r²SCAN+rVV10 gives the etch step (*Si)2(*SiH)Si(OH) + HBr(g) → (*Si)(*SiH)SiBr(OH) + *SiH (HBr breaking the Si-Si back bond) on (2×1)-reconstructed Si(100) with OH/H-capped dimers (one of each per dimer), every OH on the same side of the row (A = 1.18 nm² per surface cell) (remark: not checked against measurements) an adsorption energy before reaction (negative if bound) of -0.51 eV and a reaction energy (from the separated reactants to the product) of -0.63 eV.
DD-r²SCAN gives a Tc substitutional on Ga in GaInO4Zn in P2/m (cation-ordered phase, lowest-total-energy configuration at each defect charge) (remark: the supercell may bias an open shell's anisotropy; not checked against measurements) a lowest principal value of the elastic dipole (positive if it expands the crystal) (charge +2, Fermi level at the valence band top) of 4.7 eV, a middle principal value of the elastic dipole (positive if it expands the crystal) (charge +2, Fermi level at the valence band top) of 8.1 eV and a highest principal value of the elastic dipole (positive if it expands the crystal) (charge +2, Fermi level at the valence band top) of 16.5 eV.
transition-state theory on ωB97M-V//r²SCAN+rVV10 predicts that bis(cyclopentadienyl)dimethylhafnium adsorbed on a full inhibitor layer of bis(dimethylamino)dimethylsilane (bound by SiMe2(NMe2)2 + H* → SiC4H12N* + C2H7N; 2.1 per nm²) on a-SiO2 with a surface OH coverage of 4.1 per nm² (slab cell with a surface area of 1.45 nm²) (remark: not checked against measurements; one patch of a glass that a learned potential made; the slab has a lower form; with estimated vibrations) has a Arrhenius activation energy of molecular desorption (250 °C) of 0.85 eV, a log10 of the rate constant of molecular desorption in s⁻¹ (150 °C) of 7.6, a log10 of the rate constant of molecular desorption in s⁻¹ (250 °C) of 9.6 and a log10 of the rate constant of molecular desorption in s⁻¹ (350 °C) of 10.9.
r²SCAN+rVV10//rev-vdW-DF2 gives the reaction RuO(PhEt)* → Ru(PhEt)* + O* on Ru(10-11) (PhEt: ethylbenzene) (remark: the same calculation in rev-vdW-DF2 missed its lab check) an activation barrier from the adsorbed reactant of 0.47 eV.
r²SCAN+rVV10 gives a substrate-free HfO2 film 6 cation layers thick, cut parallel to the (100) plane of the monoclinic P21/c crystal (both in-plane lattice parameters strained by -3%, bare faces) (remark: the same calculation in HSE06 missed its lab check; the k-mesh can miss a band edge) an ionisation energy (from the bulk band edge, mean of both faces) of 7.85 eV.
transition-state theory on ωB97M-V//r²SCAN+rVV10 predicts that the reaction Ru(chd)(CO)3 → RuC9H8O3(NH2)* (in which the surface's Si-N bond parts, with what it took from the surface in brackets; Ru(chd)(CO)3 = tricarbonyl(1,3-cyclohexadiene)ruthenium) at a full inhibitor layer of acetylacetone (enol) (bound by Hacac + NH2* → C5H7O2* + NH3; 3.4 per nm²) on amorphous Si3N4 with 4.3 NH2 and 4.3 NH per nm² (1.16 nm² cell, gas at 10 Pa) (remark: not checked against measurements; from a constrained structure, not a true saddle; its edge-sharing tetrahedra may be unusually reactive; one patch of a glass that a learned potential made; the slab has a lower form; with estimated vibrations) has a log10 of the rate constant of the reaction from the adsorbed state in s⁻¹ (250 °C) of -32.2.
transition-state theory on optB88-vdW//r²SCAN+rVV10 predicts that the reaction O-H* + MoO2Cl2 → O-MoO2Cl* + HCl at a full inhibitor layer of pyridine (bound by pyridine → pyridine*; 0.9 per nm²) on a-Al2O3 with a surface OH coverage of 7.2 per nm² (surface cell area 1.11 nm², p = 10 Pa) (remark: not checked against measurements; one patch of a glass that a learned potential made; the slab has a lower form; with estimated vibrations) has a log10 of the net rate per site in s⁻¹, ignoring competing reactions (250 °C) of 4.2, a log10 of the net rate per site in s⁻¹, ignoring competing reactions (400 °C) of 4.2 and a log10 of the net rate per site in s⁻¹, ignoring competing reactions (550 °C) of 4.0.
harmonic transition-state theory on optB88-vdW//rev-vdW-DF2 predicts that CH3* → CH2* + H* on Co(0001) (remark: the same calculation in rev-vdW-DF2 missed its lab check on barriers) has a log10 of the forward rate constant in s⁻¹ (200 °C) of 7.2, a log10 of the forward rate constant in s⁻¹ (300 °C) of 8.3, a log10 of the forward rate constant in s⁻¹ (400 °C) of 9.1 and a log10 of the backward rate constant in s⁻¹ (300 °C, per site at unit coverages) of 8.6.
harmonic transition-state theory on rev-vdW-DF2 gives the reaction HI* + Br* → HBr* + I* on Mo(110) precovered with 6.2 I per nm² (lateral cell area: 1.12 nm²) (remark: this method missed its lab check on clean surfaces' barriers; only an estimate, as no saddle converged) a log10 of the forward rate constant in s⁻¹ (200 °C, per site at unit coverages) of -5.2, a log10 of the forward rate constant in s⁻¹ (300 °C, per site at unit coverages) of -2.1, a log10 of the forward rate constant in s⁻¹ (400 °C, per site at unit coverages) of 0.0 and a log10 of the backward rate constant in s⁻¹ (300 °C, per site at unit coverages) of -2.1.